[DD-PBE0] ZrYNO2 [#24]: theoretical energy gap = 3.48 eV
[DFT (PBEsol)] MgSc2SiN4 [I-42m]: average volume per atom = 12.5 Å³/atom